Calculated properties

Within DFT-LDA, Ta(Ti) (site 2 of 2) in InTi4C2P (P-6m2, no. 187) (1/16 substitution) is found to have a density of states within about 0.4 eV of the Fermi energy of 0.475 states/eV per atom.
Neutral V(Pd) in GaPd6Ba2As (R-3m, no. 166) (supercell size: 30 atoms) was studied in SOGGA, where its density of states within about 0.4 eV of the Fermi energy equals 0.358 states/eV per atom.
Neutral As(Ga) (site 2 of 2) in Ga2NAs (Pmc21, no. 26) (supercell size: 32 atoms) was studied in hybrid DFT (HSE06), where its density of states within about 0.4 eV of the Fermi energy equals 0.006 states/eV per atom.
In3Ag8 (C2/m, no. 12) was studied in HISS, where its density of states within about 0.4 eV of the Fermi energy equals 0.229 states/eV per atom.
Neutral Ta(i) in TaHfSSe3 (P3m1, no. 156) (supercell size: 24 atoms) was studied in MS0, where its density of states within about 0.4 eV of the Fermi energy equals 0.461 states/eV per atom.
Within AM05, PtPd7Mo4 (C2, no. 5) is found to have a density of states within about 0.4 eV of the Fermi energy of 0.665 states/eV per atom.
A neutral Au-on-Ge antisite (site 1 of 3) in Ca2AuCu3Ge4 (P-4m2) (30-atom cell) was studied in DFT (PBEsol), where its density of states within about 0.4 eV of the Fermi energy equals 0.387 states/eV per atom.
Within v2-sregTM, Bi(Si) (site 1 of 3) in Ni2PtSi3 (R3m, no. 160) (1/12 substitution) is found to have a density of states within about 0.4 eV of the Fermi energy of 0.404 states/eV per atom.
Pt2YSi (Pnma, no. 62) was studied in BLYP, where its density of states within about 0.4 eV of the Fermi energy equals 0.372 states/eV per atom.
Within DFT (PBEsol), neutral Ti(Mo) (8-fold site) in Mo2TaTi (P4mm, no. 99) (supercell size: 32 atoms) is found to have a density of states within about 0.4 eV of the Fermi energy of 1.069 states/eV per atom.
Ti3Ag3S8 (R-3m) was studied in DFT-LDA, where its density of states within about 0.4 eV of the Fermi energy equals 0.374 states/eV per atom.
Within DFT (r2SCAN), fluorite-type Sn2Pt is found to have a density of states within about 0.4 eV of the Fermi energy of 0.324 states/eV per atom.
Within hybrid DFT (HSE06), Mg substituting for Zn (next to 6 Cu and 8 Zn) in Cu4Zn3 (I4/mmm) (1 in 15) is found to have a density of states within about 0.4 eV of the Fermi energy of 0.211 states/eV per atom.
Sb(Nb) (site 1 of 2) in MoWNb2S8 (Pm, no. 6) (1/4 substitution) was studied in optB88-vdW, where its density of states within about 0.4 eV of the Fermi energy equals 0.390 states/eV per atom.
Neutral Cu(Si) (site 1 of 4) in CuNiLa2Si4 (Amm2, no. 38) (supercell size: 32 atoms) was studied in HISS, where its density of states within about 0.4 eV of the Fermi energy equals 0.263 states/eV per atom.
TaNbCSe2 (Cm) was studied in r2SCAN+D3(BJ), where its density of states within about 0.4 eV of the Fermi energy equals 0.229 states/eV per atom and its enthalpy of mixing ΔH_mix from the R-3m end members Nb2CSe2 and Ta2CSe2 equals -3.607 meV/atom.
Within r2SCAN+rVV10, Fe(Co) (next to 4 Co and 8 Ni) in Ni4Co3W (I4/mmm, no. 139) (1/12 substitution) is found to have a density of states within about 0.4 eV of the Fermi energy of 0.777 states/eV per atom, a spin polarization near the Fermi level of -41.40 %, a total magnetic moment per cell of 27.42 μ_B and a largest on-site spin moment of 3.186 μ_B.
Nb(Zr) in In3Ir2TiZr2 (Amm2, no. 38) (1/6 substitution) was studied in vdW-DF3-opt2, where its density of states within about 0.4 eV of the Fermi energy equals 0.541 states/eV per atom.
Within DFT (r2SCAN), Ag substituting for Mg in Mg4IrCu (I422) (1 in 32) is found to have a density of states within about 0.4 eV of the Fermi energy of 0.267 states/eV per atom.
Within HISS, Pb(Al) in AlGaNP (P-4m2, no. 115) (1/8 substitution) is found to have a density of states within about 0.4 eV of the Fermi energy of 0.050 states/eV per atom.
Mo3TiSe8 (P-6m2, no. 187) was studied in DFT (r2SCAN), where its density of states within about 0.4 eV of the Fermi energy equals 0.154 states/eV per atom.
Within DFT (PBEsol), neutral V(Ru) in hexagonal perovskite Ru2LaBa3O9 (supercell size: 30 atoms) is found to have a density of states within about 0.4 eV of the Fermi energy of 0.400 states/eV per atom, a spin polarization near the Fermi level of 33.03 %, a total magnetic moment per cell of 3.982 μ_B and a largest on-site spin moment of 0.980 μ_B.
Within DFT (PBEsol), Ta5In (C2/m) is found to have a density of states within about 0.4 eV of the Fermi energy of 0.855 states/eV per atom.
Within HSEsol, N(C) in AgRuY2C (P4/mmm, no. 123) (1/6 substitution) is found to have a density of states within about 0.4 eV of the Fermi energy of 0.341 states/eV per atom.